Calculated properties

RuPtAl4 [R-3m] | r2SCAN | density of electronic states g(E) within roughly 0.4 eV on either side of the Fermi level 0.428 states/eV per atom
V [Pm-3n] | PBEsol | density of electronic states g(E) within roughly 0.2 eV on either side of the Fermi level 1.359 states/eV per atom
B₅P₂AsSb₂ [R3m, No. 160], (112̄0) surface, 3.4 Å thin film | MS0 | computed bandgap 1.72 eV
Yb₂SnGe₂ (ytterbium tin germanide) [P4/mbm, No. 127], Ge-site Si, 1-in-12 replacement | PBEsol (remark: doubtful: the average over energy may be far from the value at the Fermi level itself, and can even change the other way) | density of electronic states g(E) within roughly 0.4 eV on either side of the Fermi level 4.077 states/eV per atom